Simulation summary

Crystal & Symmetry & System & Functional & Calculated lowest direct bandgap [eV] \\
\hline
magnesium cadmium telluride MgCdTe2 & P3m1, trigonal & +1.5% strain applied along the [11-20] axis & DFT-LDA & 1.228 \\